Computed values

formula  space group  system  functional  remark  magnetic moment per atom [Bohr magnetons per atom]
Rb2MnCl5Br  I4mm  -  PBEsol+SOC  -  0.3
CoNi<sub>2</sub>Fe<sub>3</sub>  C2/m  -  r²SCAN  doubtful: it relaxed to a cell whose proportions differ from the given one's by over 8%  2.0
HfV<sub>2</sub>S<sub>3</sub>Se<sub>3</sub>  P3m1  fixed HfSn<sub>2</sub>S<sub>3</sub>Se<sub>3</sub> cell  EV93  -  0.2
RuCuIr<sub>2</sub>  Fm-3m  -  MS-B86bl  -  0.6